compound; system; functional; remark; result
SiO₂ on fully strained Si₀.₇₅Ge₀.₂₅(001) (a_∥ = a_Si); Si dangling bond (backed by two Si and one Ge, a model of the Pb1 centre) with added O near the interface, z = 1.0 Å into Si₀.₇₅Ge₀.₂₅, with z = 0 at interface 1; DFT-HSE06; "one site in one model; a lower structure may be missing; the passivant also bonds to other atoms; its rebonding leaves an atom further out short of a bond; its depth differs with its charge; this method missed its lab check"; defect transition level (0/-1) above E_V of Si₀.₇₅Ge₀.₂₅ 0.68 eV
Fe on Si's site near the interface of pseudomorphic Si0.75Ge0.25 on Si(001); depth 2.1 Å in Si₀.₇₅Ge₀.₂₅ from interface 1, 4 Si nearest neighbours; TASK; "one site in one model; one charge is only metastable"; defect transition level (-1/-2) above E_V of Si₀.₇₅Ge₀.₂₅ 0.98 eV
O vacancy with added N near the interface of HfO2/SiO2 on Si0.75Ge0.25(001) strained to Si; 0.1 Å deep in amorphous SiO₂, taking interface 1, its contact with the top (001) face of Si₀.₇₅Ge₀.₂₅, as the origin; DFT-HSE06; "one site in one model; this method missed its lab check"; defect transition level (0/-1) above E_V of Si₀.₇₅Ge₀.₂₅ 0.17 eV